Calculated properties

amorphous SiO₂ with 4.1 OH/nm², band of the Si-O stretch of OH bonded to Si (mixed with the Si-O stretch of O bonded to Hf and Si; 2 modes per cell) at the reacting site after the step O-H* + O-Hf(C5H5)(NMe2)2* → (O)2Hf(C5H5)(NMe2)* + HNMe2 (earlier: HfCp(NMe2)3 binds at O-H and loses NMe2 as HNMe2), in-plane cell area of 1.5 nm² by rev-vdW-DF2 (remark: one small patch, and a learned potential made the glass; the product may have lower forms) → d_avg of the bonds involved in the stretching mode 1.620 angstrom